{"compound": "Ti3Cu", "space_group": "Pm-3n", "system": "on the lattice of Ti3Au", "method": "r2SCAN", "mean nearest-neighbor separation [Å]": 2.620, "mean Cu-site bond distance (CN = 12) [Å]": 2.845}
{"compound": "WMoTe₄", "system": "2D form, +1.6% biaxial strain in its plane", "method": "r2SCAN", "mean nearest-neighbor separation [Å]": 2.738, "vertical height h between the lowest and highest atoms [Å]": 3.546, "shortest W–neighbor distance in the first coordination shell [Å]": 2.736, "d_max from W to its first coordination shell [Å]": 2.740}
{"compound": "TiTaNbC3", "space_group": "P3m1", "system": "on the lattice of VTaNbC3", "method": "r2SCAN", "mean nearest-neighbor separation [Å]": 2.179, "mean Ti-site bond distance (CN = 6) [Å]": 2.167}
{"compound": "WReO₆", "space_group": "No. 123", "method": "LDA", "remark": "doubtful", "mean nearest-neighbor separation [Å]": 1.876, "a [Å]": 5.332, "c lattice constant [Å]": 3.769, "mean Re-site bond distance (CN = 5) [Å]": 1.873}
{"compound": "In4PAs3", "space_group": "Pmm2", "system": "+2.4% biaxial strain in the (001) plane, other dimensions held", "method": "PBEsol", "mean nearest-neighbor separation [Å]": 2.637, "shortest As–neighbor distance in the first coordination shell [Å]": 2.670, "d_max from As to its first coordination shell [Å]": 2.688}
{"compound": "rock-salt InN", "space_group": "Fm-3m", "system": "on the lattice of ZrN", "method": "PBE", "mean nearest-neighbor separation [Å]": 2.292, "mean In-site bond distance (CN = 6) [Å]": 2.292}
{"compound": "Sn₄SSe₃", "space_group": "No. 123", "system": "on the lattice of Ge4SSe3", "method": "r2SCAN", "mean nearest-neighbor separation [Å]": 2.759, "mean Sn-site bond distance (CN = 6) [Å]": 2.781}
{"compound": "PbTe", "system": "sheet", "method": "PBEsol", "mean nearest-neighbor separation [Å]": 2.988, "vertical height h between the lowest and highest atoms [Å]": 3.315, "a [Å]": 4.546, "mean Te-site bond distance (CN = 5) [Å]": 3.182}
{"compound": "TaRu₂Al", "space_group": "No. 123", "system": "+0.75% shear strain between [100] and [001]", "method": "r2SCAN", "mean nearest-neighbor separation [Å]": 2.652, "shortest Ta–neighbor distance in the first coordination shell [Å]": 2.675, "d_max from Ta to its first coordination shell [Å]": 2.687}
{"compound": "Sr₂PbTiO₆", "space_group": "No. 99", "system": "+3% shear strain between [110] and [001]", "method": "PBE", "mean nearest-neighbor separation [Å]": 2.096, "shortest Sr–neighbor distance in the first coordination shell [Å]": 2.515}
{"compound": "Mo5S4Se6", "space_group": "P-3m1", "system": "on the lattice of Sn5S4Se6", "method": "rev-vdW-DF2", "mean nearest-neighbor separation [Å]": 2.587, "mean Mo-site bond distance (CN = 6) [Å]": 2.598}
{"compound": "MgCdAl₄O₈", "space_group": "No. 216", "system": "on the lattice of MgZnAl4O8", "method": "PBEsol", "mean nearest-neighbor separation [Å]": 1.909, "mean Cd-site bond distance (CN = 4) [Å]": 2.030}
{"compound": "Sb₂AsPS₈", "system": "2D form", "method": "r2SCAN", "mean nearest-neighbor separation [Å]": 2.158, "vertical height h between the lowest and highest atoms [Å]": 4.117, "a [Å]": 5.767, "unit-cell parameter b [Å]": 8.595, "first-shell ⟨d⟩ at the S site [Å]": 2.114}
{"compound": "WVB2", "space_group": "Pmm2", "system": "on the lattice of WVC2", "method": "PBE", "mean nearest-neighbor separation [Å]": 2.136, "mean B-site bond distance (CN = 6) [Å]": 2.169}
{"compound": "TaSnSe4", "system": "sheet, +1% biaxial strain in its plane", "method": "PBE", "mean nearest-neighbor separation [Å]": 2.638, "vertical height h between the lowest and highest atoms [Å]": 3.097, "shortest Se–neighbor distance in the first coordination shell [Å]": 2.595, "d_max from Se to its first coordination shell [Å]": 2.833}
{"compound": "ScTaC2", "space_group": "R-3m", "system": "+1.6% biaxial strain in the (0001) plane, other dimensions held", "method": "PBEsol", "mean nearest-neighbor separation [Å]": 2.254, "shortest Ta–neighbor distance in the first coordination shell [Å]": 2.230, "d_max from Ta to its first coordination shell [Å]": 2.230}
{"compound": "La2Sn2O7", "space_group": "Fd-3m", "system": "on the lattice of La2Pt2O7", "method": "PBEsol", "mean nearest-neighbor separation [Å]": 2.108, "mean Sn-site bond distance (CN = 6) [Å]": 2.047}
{"compound": "TaW₂MoS₈", "space_group": "No. 187", "system": "+1% biaxial strain in the (0001) plane, other dimensions held", "method": "PBE+D3(BJ)", "mean nearest-neighbor separation [Å]": 2.427, "shortest W–neighbor distance in the first coordination shell [Å]": 2.421, "d_max from W to its first coordination shell [Å]": 2.422}
{"compound": "KLaBiTaO6", "space_group": "P4mm", "method": "PBE", "mean nearest-neighbor separation [Å]": 2.185, "a [Å]": 4.034, "mean Bi-site bond distance (CN = 6) [Å]": 2.506}
{"compound": "PbSiGe₂", "space_group": "No. 3", "system": "on the lattice of SnSiGe2", "method": "LDA", "mean nearest-neighbor separation [Å]": 2.589, "mean Pb-site bond distance (CN = 6) [Å]": 2.864}
{"compound": "Ga₃NAs₂", "space_group": "No. 156", "system": "on the lattice of Ga3NSb2", "method": "PBEsol", "mean nearest-neighbor separation [Å]": 2.308, "mean As-site bond distance (CN = 4) [Å]": 2.544}
{"compound": "Ge₂As₂STe₄", "space_group": "No. 8", "system": "on the lattice of Ge2In2STe4", "method": "r2SCAN", "mean nearest-neighbor separation [Å]": 2.608, "mean As-site bond distance (CN = 6) [Å]": 2.956}
{"compound": "SnGeSi₈C₁₀", "space_group": "No. 6", "system": "+3.6% shear strain between [001] and [010]", "method": "PBEsol", "mean nearest-neighbor separation [Å]": 1.896, "shortest C–neighbor distance in the first coordination shell [Å]": 1.852, "d_max from C to its first coordination shell [Å]": 2.137}
{"compound": "Li8VO6", "space_group": "R-3", "system": "+2% biaxial strain in the (0001) plane, other dimensions held", "method": "PBE", "mean nearest-neighbor separation [Å]": 1.953, "shortest Li–neighbor distance in the first coordination shell [Å]": 1.917, "d_max from Li to its first coordination shell [Å]": 2.526}
{"compound": "ZnSe", "space_group": "No. 216", "system": "on the lattice of ZnS", "method": "PBEsol", "mean nearest-neighbor separation [Å]": 2.320, "mean Se-site bond distance (CN = 4) [Å]": 2.320}
{"compound": "Mg₂LaPd₉", "space_group": "No. 166", "system": "on the lattice of Mg2LaNi9", "method": "PBEsol", "mean nearest-neighbor separation [Å]": 2.465, "first-shell ⟨d⟩ at the Pd site [Å]": 2.427}
{"compound": "Na6SbBi", "space_group": "P-6m2", "system": "+1% uniaxial strain along [1-100], other dimensions held", "method": "PBE", "mean nearest-neighbor separation [Å]": 3.164, "shortest Na–neighbor distance in the first coordination shell [Å]": 3.144, "d_max from Na to its first coordination shell [Å]": 3.576}
{"compound": "Rb₂N₂O₃Se₂S", "space_group": "No. 6", "system": "+1.6% biaxial strain in the (001) plane, other dimensions held", "method": "PBEsol", "mean nearest-neighbor separation [Å]": 1.769, "shortest N–neighbor distance in the first coordination shell [Å]": 1.243, "d_max from N to its first coordination shell [Å]": 1.249}
{"compound": "Mg2Zn3O5", "space_group": "C2/m", "system": "+1.5% shear strain between [010] and [100]", "method": "PBE", "mean nearest-neighbor separation [Å]": 2.127, "shortest Zn–neighbor distance in the first coordination shell [Å]": 2.139, "d_max from Zn to its first coordination shell [Å]": 2.203}
{"compound": "MoS₂", "system": "2D form, +0.5% biaxial strain in its plane", "method": "PBEsol", "mean nearest-neighbor separation [Å]": 2.395, "vertical height h between the lowest and highest atoms [Å]": 3.108, "shortest S–neighbor distance in the first coordination shell [Å]": 2.395, "d_max from S to its first coordination shell [Å]": 2.395}
{"compound": "KLiSe", "space_group": "No. 129", "system": "+1.6% uniaxial strain along [100], other dimensions held", "method": "PBEsol", "mean nearest-neighbor separation [Å]": 2.846, "shortest Li–neighbor distance in the first coordination shell [Å]": 2.621, "d_max from Li to its first coordination shell [Å]": 2.655}
{"compound": "TiNi", "space_group": "No. 129", "system": "+3% biaxial strain in the (001) plane, other dimensions held", "method": "PBEsol", "mean nearest-neighbor separation [Å]": 2.511, "shortest Ti–neighbor distance in the first coordination shell [Å]": 2.511, "d_max from Ti to its first coordination shell [Å]": 3.153}